- LiCo(PO4)(OH) (space group P-1): HSE theoretical least direct gap 4.13 eV
- Na₆(PO₄)₂·H₂O (space group C2/c): HSE theoretical least direct gap 6.57 eV
- Ca₂NbO₄ (space group Pbca): r2SCANh theoretical least direct gap 1.30 eV, density 4.20 g/cm³, energy above competing phases 91 meV/atom
- Ba₂MnTe₃ (space group Pnma): HSE theoretical least direct gap 2.05 eV, theoretical band gap with spin-orbit coupling 1.92 eV
- NaIr(SO₄)₂ (space group C2/m): HSE theoretical least direct gap 3.76 eV
- MgGa2GeN4 (space group I-42m): HSE theoretical least direct gap 3.40 eV, theoretical band gap with spin-orbit coupling 3.40 eV
- MgCdGe2As4 (space group I-4): HSE theoretical least direct gap 1.11 eV
- Li₂AgF₄ (space group C2/c): HSE theoretical least direct gap 2.93 eV
- Sr₆N₃HBr₂ (space group P3̄m1): HSE theoretical least direct gap 2.91 eV
- Pd2P2O7 (space group C2/c): HSE theoretical least direct gap 2.96 eV, theoretical band gap with spin-orbit coupling 2.86 eV
- antifluorite rubidium telluride (space group Fm3̄m): HSE theoretical least direct gap 2.85 eV
- LuZnFeO₄ (space group C2/m): HSE theoretical least direct gap 3.64 eV, density 7.03 g/cm³, energy above competing phases 17 meV/atom